Calculated properties

TiP-type ZrAs (space group P63/mmc), neutral H interstitial, 32-atom cell by DFT (PBE) -> maximum atomic displacement in the host lattice 0.280 Å
In2ScGa2AlN6 (space group Cm) by DFT (PBEsol) -> average distance from Ga to its 4 nearest neighbors 1.977 Å, average distance from Sc to its 4 nearest neighbors 2.062 Å